First-principles data

Task: estimate the DFT-PBEsol result for the band of the scissor of SiH2 bonded to Cl and Si (one mode per cell) at the reacting site after the step SiH2Cl2(g) → SiH2Cl* + Cl* (at the two atoms of one dimer (bare Si and bare Si)) on Si (001) (2×1 phase, H-capped elsewhere) (2.4 nm² cell) (remark: not checked against measurements; the product may have lower forms).
Answer: infrared intensity (per cell, field normal to the surface) 7.8 km/mol

Task: estimate the r2SCAN+rVV10 result for the band of the bend of CH bonded to two C and Ru (mixed with the skeletal bend at CH bonded to two C and Ru; the 5th highest in wavenumber of 5 such; 6 modes per cell) at the reacting site after the step O-H* + Ru(EtCp)(dmpd) → O-Ru(EtCp)* + Hdmpd (dmpd = 2,4-dimethylpentadienyl) on α-cristobalite SiO₂(101) surface with 4.9 single silanol groups per nm² (1.6 nm² cell) (remark: not checked against measurements; the product may have lower forms).
Answer: infrared intensity (per cell, field normal to the surface) 65 km/mol